Simulation summary

K3BP2 (space group C2/c) by DFT (r2SCAN) → theoretical smallest valence-to-conduction band gap at the same k-point 2.198 eV
Ag$_2$HfBr$_5$I (space group I4mm) by M11 → theoretical smallest valence-to-conduction band gap at the same k-point 7.508 eV, median energy of optical transitions 13.30 eV
Na$_2$Li$_2$MgZnTe$_4$ (space group Cm), +1.2% [010] uniaxial strain by PBE0 → theoretical smallest valence-to-conduction band gap at the same k-point 2.621 eV
BaAg2SiO3Se (space group Cmm2), +2% biaxial strain in the (100) plane by revPBE0 → theoretical smallest valence-to-conduction band gap at the same k-point 2.279 eV
SnPb$_3$O$_6$ (tin lead oxide) (space group R3) by SCAN → theoretical smallest valence-to-conduction band gap at the same k-point 2.434 eV
Cu$_2$HfSe$_3$ (copper hafnium selenide) (space group C2/m) by hybrid DFT (HSE06) → theoretical smallest valence-to-conduction band gap at the same k-point 1.623 eV
C$_3$H$_5$N$_3$O$_8$ (space group Cmc2$_1$), (001)-plane biaxial strain: -1.5% by TASK → theoretical smallest valence-to-conduction band gap at the same k-point 4.452 eV
Cu$_2$TiTe$_3$ (copper titanium telluride) (space group P2$_1$/m), using the Cu$_2$ZrTe$_3$ cell parameters by r2SCAN+D3(BJ) → theoretical smallest valence-to-conduction band gap at the same k-point 0.192 eV